dangling bond of N3≡Ga• type near the GaN(11̄00)/SiO₂ interface, 0.7 Å into the GaN from interface 1, total charge 0, reaction: Ga• + H2 → Ga-H + H by LC-ωPBE (remark: one path at one site in one model; a doubtful saddle; no saddle lies above both ends; not checked against measurements) => E_a (forward) 0.81 eV
In₂O₃ in the amorphous phase, O atom (bonded to 4 In; to 3 In without the defect; 3.79 Å from the defect) at interstitial H (charge -1; as a hydroxyl; nearest metals In at 2.6 Å, In at 2.7 Å, In at 2.8 Å, In at 2.9 Å and In at 2.9 Å) by r2SCAN meta-GGA (remark: such values missed their lab check; a learned potential made the glass; it may ionize in a larger cell; metals trap two of the electrons, and in HSE06 such forms are almost never as stable as charge +1; includes a lasting rearrangement of the glass) => C_Q (e²qQ/h) of ¹⁷O -1.48 MHz, quadrupole asymmetry parameter η 0.70
bilayer of MoSSe (S-Mo-Se from the bottom) on MoSSe (Se-Mo-S from the bottom) midway between AbA BcB and AbA CaC stacking, stacking listed bottom to top, anions in uppercase, symmetric dual-gate doping, electronic temperature 300 K, fixed atomic positions by rev-vdW-DF2 (remark: not checked against measurements) => electronic free energy minus that of the AbA BcB-stacked structure, both doped with 3×10¹³ electrons per square centimeter 17.71 meV per unit cell
the reaction Sc(acac)3(g) + 3 [AlH(CH3)2]2(g) → Al3Sc(s) + 3 Al(acac)(CH3)2(g) + 6 CH4(g), acac: acetylacetonate by ωB97M-V with measured sublimation enthalpies and rev-vdW-DF2's formation energy of the solid (remark: this method missed its lab check) => heat of reaction at 298 K (ΔH) -3.63 eV
HBr adsorbed on hydroxylated anatase TiO2(001), with 4.7 terminal OH per nm², coverage 0.78 per nm², intact by r²SCAN+rVV10 (remark: the real surface's reconstruction is left out; at best metastable, as a reacted form is lower in r2SCAN+rVV10) => Bader charge on the adsorbate (net, positive for electron loss) -0.01 e, E_vac(after adsorption) − E_vac(before adsorption) 0.33 eV
CH3CH2CH2N(CH3)CH3 adsorbed on Ni/Si-terminated NiSi(111) by rev-vdW-DF2 (remark: this method missed its lab check) => adsorption energy E_ads (negative = bound) -1.45 eV, formation energy referenced to gas-phase CH₄, NH₃ and H₂ 2.39 eV
reaction of the F⁻ anion with the silicon nitride model compound Si(NH₂)F₂-N(SiH₃)₂ to break the Si–N bond under aqueous conditions, 3 added explicit waters, c(etchant) = 1 mol/L, along the associative path by ωB97M-V/C-PCM//B3LYP-D4 (remark: this method missed its lab check) => ΔG(separated reactants → reactant complex) at 25 °C 33.7 kJ/mol, first transition-state free energy referenced to the reactants at infinite separation (silicon–fluorine bond formation, 25 °C) 44.9 kJ/mol, ΔG for forming the first intermediate, an adduct, from the separate reactants at 25 °C -16.1 kJ/mol, Gibbs free energy of TS2 (Si–O bond formation and 2 H transfers) relative to the separated reactants at 25 °C 38.5 kJ/mol, G(INT2, adduct) − G(separated reactants) at 25 °C -42.2 kJ/mol, ΔG(INT3, adduct) vs. separated reactants at 25 °C 24.2 kJ/mol
perovskite-structured NaTaO₃, coherently strained (001) film, biaxial ε_∥ = +1%, P21/m symmetry by r²SCAN+rVV10 (remark: not checked against measurements) => average length of the bonds to sodium 2.560 angstrom, shortest bond distance involving sodium 2.387 angstrom, Na effective coordination number 8.1, largest deviation of Na from its ideal lattice site 0.14 angstrom, average length of the bonds to tantalum 1.984 angstrom, shortest bond distance involving tantalum 1.975 angstrom
amorphous HfO2 with 6.7 OH per nm², reaction O-H* + Hf(NMe2)4 → O-Hf(NMe2)3* + HNMe2 (Hf(NMe2)4 = tetrakis(dimethylamido)hafnium) at a full inhibitor layer of (diethylamino)trimethylsilane (bound by SiMe3(NEt2) + H* → SiC3H9* + C4H11N; 2.5 per nm²), 1.19 nm² cell by optB88-vdW//r²SCAN+rVV10 (remark: not checked against measurements; one patch of a glass that a learned potential made; the top may be a constrained point on the way into the layer) => energy of the transition state with respect to the separated reactants 0.41 eV, activation energy from the adsorbed state 1.56 eV, change in transition-state energy on inhibition, inhibited minus uninhibited, most favourable site on each surface 2.42 eV
wurtzite-type Al₀.₇₅Sc₀.₂₅N containing Hf at 6.25% of cation sites and charge-balancing cation vacancies at 2.08% of cation sites, (0001) epitaxial film, 0% biaxial strain, alloy modeled by one Al₃₂Sc₁₂Hf₃N₄₈ SQS by DFT (PBEsol) (remark: the same calculation in r2SCAN+rVV10 missed its lab check) => high-frequency dielectric constant perpendicular to the c axis 5.43, optical dielectric constant along the c-axis 5.81
hexagonal ruthenium metal (P6₃/mmc), Ge on Ru's site at the basal ⟨a⟩ edge dislocation, slip vector 1/3⟨11-20⟩, slip plane (0001), line sense along ⟨1-100⟩, linear defect density 1 per 9.3 Å by r²SCAN on PBEsol geometries (remark: this method missed its lab check in other metals) => E_b to the dislocation, positive if attractive 1.47 eV
bare Cu(111), C atom (in C6H15InN; bonded to 3 H and N; one of 2 alike) of reacted (3-dimethylaminopropyl)dimethylindium (split into C6H15InN (on Cu) and CH3 (on Cu)), coverage 1.14 per nm² by r²SCAN+rVV10 (remark: other products may be lower) => shortest C-H bond distance 1.09 angstrom, C-H bond length (max) 1.10 angstrom, r(C-N) 1.47 angstrom, Δz above the uppermost heavy atom of the adsorbate-free surface 3.0 angstrom
cubic zinc telluride (F4̄3m), nickel-on-zinc substitution (Ni(Zn)) by r²SCAN+rVV10 => Bader charge on Ni for defect charge state q = 0 0.42 e, Bader charge on Ni for defect charge state q = -1 0.22 e, Bader charge on Ni for defect charge state q = -2 -0.07 e
SiO₂(101) (α-cristobalite, 4.9 single SiOH/nm²), reaction O-H* + Ru(EtCp)2 → O-Ru(EtCp)* + EtCpH (Ru(EtCp)2 = bis(ethylcyclopentadienyl)ruthenium) at a full inhibitor layer of (dimethylamino)trimethylsilane (bound by SiMe3(NMe2) + H* → SiC3H9* + C2H7N; 2.5 per nm²), at a gas pressure of 10 Pa, in a 1.63 nm² simulation cell by transition-state theory on optB88-vdW//r²SCAN+rVV10 (remark: not checked against measurements; a higher saddle may lie on the way; with estimated vibrations) => k_B T² d ln k/dT for the reaction from the adsorbed state at 250 °C 3.68 eV, decadic logarithm of the rate coefficient in s⁻¹ for reaction out of the adsorbed state at 250 °C -24.4, log10 of the backward rate constant (s⁻¹) at 250 °C 6.5, log10 of the reactive uptake coefficient at 250 °C -35.7
first transition state in the aqueous cleavage of the Si-Si bond of Si(SiH3)F2-SiH3 (a cluster model of silicon) by two HF, 3 further explicit waters, etchant at 1 mol/L, its parts already together, associative path; at this point: Si-F forms by ωB97M-V/SMD//B3LYP-D4 => Si–Si(leaving group) Wiberg bond index 0.94, IAO charge on the central Si atom 1.17 e, partial charge on the leaving silicon from intrinsic atomic orbital analysis 0.35 e, bond order (Wiberg) of the nascent Si–F bond 0.17
single MoSe₂ sheet placed on a single polar sheet of CuBiP₂Se₆, 2×2-on-1×1 interface, polar layer strained to the common lattice, with both its dipole and its Cu side facing away from MoSe₂ by rev-vdW-DF2 (remark: not checked against measurements) => valence band discontinuity (E_v of MoSe₂ minus E_v of the polar layer) 0.483 eV, valence-band maximum (VBM) energy of MoSe₂ aligned to the vacuum beneath the polar layer -5.188 eV
zincblende Si₀.₅Ge₀.₅, interstitial boron atom (Bᵢ), atomically ordered alloy, net magnetization 1 μB/cell (q = 0), 0 μB/cell (q = -1), metastable structure at q = -1 by HSE06 hybrid DFT (remark: one charge is never the lowest (negative U); a lower electronic state was found; such barriers missed their lab check, and real ones can be far lower) => E_b,n (classical, CC diagram, q = 0 before capture) 0.01 eV, Marcus activation energy for electron capture by the defect in charge state 0 0.01 eV
amorphous 2:1:1 indium-gallium-zinc oxide, O atom (bonded to 3 In and 1 Ga at 1.89 to 2.45 Å), melt-quench model no. 6, without defects by r2SCAN meta-GGA (remark: such values missed their lab check; a learned potential made the glass) => C_Q (e²qQ/h) of ¹⁷O 2.67 MHz, quadrupole asymmetry parameter η 0.68
reaction of [Sn(OH)₆]²⁻ with H₄SiO₄ in water to give [Sn(H₃SiO₄)(OH)₅]²⁻ and H₂O, ligand, in any protonation state: silicate by PBE0-D3(BJ)/SMD//B3LYP-D4 with 12 explicit outer waters (remark: not checked against measurements, and ωB97M-V/SMD's mean absolute error on binding constants is 1.8 log units) => common logarithm of the reaction equilibrium constant at 25 °C 4.9
zinc blende ZnO with Na on 25% of the cation sites and Ga on 25% of the cation sites, stress-free, one quasi-random Zn24Na12Ga12O48 cell by DFT (PBEsol) (remark: not checked against measurements) => cell parameter a 4.639 angstrom
the aqueous conversion of [Ti(NH3)(H2O)5]³⁺ (octahedral, doublet) to [Ti(NH3)(H2O)6]³⁺ (pentagonal bipyramidal, doublet), balanced by liquid water by ωB97M-V/SMD//B3LYP-D4 with no outer waters (remark: not checked against measurements) => standard Gibbs energy change (ΔG°, 25 °C) 24.0 kJ/mol
uncovered (111) face of CoSi₂ with a terminal silicon–cobalt–silicon trilayer, C atom (in C2H5Al; bonded to 2 H, C and Al) of reacted AlEt3 (split into C2H5Al (on Co and Si) and 2 × C2H5 (on Si)), adsorption density 0.91 nm⁻² by r²SCAN ΔSCF on r²SCAN+rVV10 geometries (remark: not checked against measurements; other products may be lower) => core-level C 1s binding-energy shift (relative to C bonded to 2 H, C and Al in gaseous AlEt3, after adding the adsorbate-free surface's work function) -0.94 eV, initial-state part of the C 1s shift (relative to C bonded to 2 H, C and Al in gaseous AlEt3, after adding the adsorbate-free surface's work function) 1.04 eV, final-state (screening) part of the C 1s shift (relative to C bonded to 2 H, C and Al in gaseous AlEt3, after adding the adsorbate-free surface's work function) -1.98 eV
F-doped amorphous In-Zn-O (one F_O, In:Zn = 1:2), at an O site originally bonded to Zn at 1.93 Å, Zn at 2.07 Å, Zn at 2.07 Å, Zn at 2.15 Å, Zn at 2.16 Å by HSE06 hybrid DFT (remark: a learned potential made the glass; not checked against measurements; one site in one model) => V_O filling energy per ½F₂ (charge 0 vacant, +1 occupied, ε_F at the CBM, negative if energy is released) -4.39 eV, V_O filling energy per ½F₂ (charge +2 vacant, +1 occupied, ε_F at the CBM, negative if energy is released) -2.96 eV
amorphous InGaZnO4, O atom (bonded to 1 In and 2 Ga; 3.81 Å from the defect) at an O vacancy holding two H (charge 0; as one H on metal and a hydroxyl; the missing O was bonded to 3 In; nearest metals In at 2.0 Å, In at 2.1 Å, In at 2.3 Å, Zn at 3.0 Å and Zn at 3.2 Å) by HSE06 on r²SCAN geometries (remark: such values missed their lab check; a learned potential made the glass; it may ionize in a larger cell; includes a lasting rearrangement of the glass) => C_Q (e²qQ/h) of ¹⁷O 5.99 MHz
amorphous Al₂O₃ bearing 7.2 OH groups per square nanometer, Hf atom (bonded to 10 C and 2 Cl, and to O of the surface) of intact adsorbed HfCp2Cl2, adsorption density 0.90 nm⁻² by PBEsol ΔSCF on r²SCAN+rVV10 geometries (remark: not checked against measurements; one small patch, and a learned potential made the glass; the surface is metastable, as it has a lower form; less sure for a transition metal in a compound) => core-level Hf 4f7/2 binding-energy shift (relative to Hf bonded to 2 Cl and 10 C in gaseous HfCp2Cl2) -0.61 eV
amorphous Ga2O3, Ga atom (bonded to 4 O and 1 H; to 4 O without the defect; 1.93 Å from the defect) at an O vacancy holding one H (charge -1; as H on metal; the missing O was bonded to 3 Ga; nearest metals Ga at 1.3 Å, Ga at 1.8 Å, Ga at 2.5 Å, Ga at 3.0 Å and Ga at 3.1 Å) by r2SCAN meta-GGA (remark: such values missed their lab check; a learned potential made the glass; metals trap two of the electrons, and in HSE06 such forms are almost never as stable as charge +1) => NQCC C_Q for Ga-71 18.4 MHz, quadrupole asymmetry parameter η 0.21
tetragonal tungsten silicide (I4/mmm), off-center Cl on W's site by RPBE + defect scattering theory (remark: not checked against measurements; only the initial slope, as a whole at.% may add far less) => average residual resistivity per at.% over crystal directions, dilute limit 93.4 μΩ cm per at.%
otherwise H-covered Si(110), band of the Ge-H stretch of GeH bonded to Ge and two Si (one mode per cell) at the reacting site after the step SiH2Cl2(g) → SiHCl2* + H* (at two bonded surface atoms (bare Ge and bare Ge)), 1.3 nm² cell by DFT (PBEsol) (remark: the product may have lower forms) => vibrational frequency in the harmonic approximation 2014 1/cm
gaseous WF5(NEt2), name: (diethylamido)pentafluorotungsten by ωB97X-D3(BJ) => shortest center-to-ligand W-F distance 1.857 angstrom, longest W–F distance from the central atom to a ligand 1.882 angstrom, W–N interatomic distance 1.906 angstrom, F-W-F bond angle (min.) 88 deg, θ_max(F–W–F) 178 deg, smallest F–W–N bond angle 91 deg
triclinic ordered GeSe₀.₇₅S₀.₂₅ (P1̄), carbon-on-selenium substitution (C(Se)), ordered-alloy cell, site 2i, Ge coordination number 3, mean interatomic distance to these Ge atoms 2.57 Å by r²SCAN+rVV10 with HSE06 band edges (remark: a further charge may be stable) => highest stable charge state 0.00 e, lowest value of q among the stable charge states -2 e
Ga adsorbed on free-standing single-layer GaS by r²SCAN+rVV10 + SOC (remark: such values missed their lab check) => E(+/0) - E_VBM 2.14 eV, E_CBM - E(+/0) 0.67 eV, position of the +1/0 defect transition level relative to E_vac -4.35 eV, E(0/-) - E_VBM 2.37 eV, E_CBM - E(0/-) 0.43 eV, position of the 0/-1 defect transition level relative to E_vac -4.12 eV
periodic bulk crystal of LiF (Fm-3m), etch reaction LiF(s) + PMe3(g) → LiF(PMe3)(g) by RPBE//r²SCAN+rVV10 (remark: only r2SCAN+rVV10 has a lab check's verdict) => overall reaction energy per atom removed 1.66 eV